compound; space group; method; result
hexagonal K3ScSi2O7; P63/mmc; GW (G₀W₀@r²SCAN); "calculated direct gap E_g^dir 6.39 eV; quasi-particle pole strength at the valence band top 0.79; QP weight at the CBM 0.87"
K6AtCl5; C2/m; HSE; "calculated direct gap E_g^dir 5.14 eV; calculated SOC-corrected band gap 4.44 eV; calculated minimum direct band gap with spin-orbit coupling 4.44 eV"
C28H18N6; P-1; HSE; "calculated direct gap E_g^dir 0.59 eV; calculated SOC-corrected band gap 0.59 eV; calculated minimum direct band gap with spin-orbit coupling 0.59 eV"
tetragonal KTl2Cu2F7; I4/mmm; HSE; calculated direct gap E_g^dir 3.68 eV